{"compound": "TlGeI3", "space_group": "R3m", "method": "optB86b-vdW", "net moment [μB/atom]": 0.00}
{"compound": "Bi2PbS4", "space_group": "R-3m", "method": "r2SCAN+rVV10", "net moment [μB/atom]": 0.00}
{"compound": "NaPb2SbTe4", "space_group": "P2/m", "method": "r2SCAN+rVV10", "net moment [μB/atom]": 0.00}
{"compound": "In2Te2BrCl", "space_group": "Pm", "method": "optB86b-vdW", "net moment [μB/atom]": 0.00}
{"compound": "Sn2ZnBeAs4", "space_group": "I-4", "method": "r²SCAN", "net moment [μB/atom]": 0.00}
{"compound": "PtCaN", "space_group": "Pmmm", "method": "r2SCAN+rVV10", "net moment [μB/atom]": 0.00}
{"compound": "Th2PdSi3", "space_group": "P6/mmm", "method": "r²SCAN", "net moment [μB/atom]": 0.00}
{"compound": "ThB2C", "space_group": "R-3m", "method": "r2SCAN+rVV10", "net moment [μB/atom]": 0.00}